Calculated properties

| compound | space group | method | bulk modulus [GPa] |
|---|---|---|---|
| Ca2Pd5Zn5 | No. 47 | r2SCAN | 102 |
| C12Dy8Rh5 | No. 12 | r2SCAN | 122 |
| Ga6ScZr | No. 123 | r2SCAN | 94 |
| AsBa4Pt | No. 140 | r2SCAN | 25 |
| F4Fr2Hg | No. 139 | r2SCAN | 32 |
| FeGaRhV | No. 216 | r2SCAN | 196 |
| AuSc2 | No. 62 | r2SCAN | 91 |
| MgS6Ta3 | No. 182 | r2SCAN | 80 |
| SrVO3 | P-1 | r2SCAN+U | 69 |
| AgIn | No. 59 | r2SCAN | 67 |
| Ca8Ni2Ag | P-1 | r2SCAN | 25 |
| NaO4Pt3 | No. 223 | r2SCAN | 220 |
| Ni5AlAs | P4/mmm | r2SCAN | 189 |
| Cl6CsGeSc | No. 149 | r2SCAN+rVV10 | 18 |
| Bi4LaScY2 | No. 10 | r2SCAN+rVV10 | 59 |
| Pt3RuSi4Zr2 | No. 115 | r2SCAN | 197 |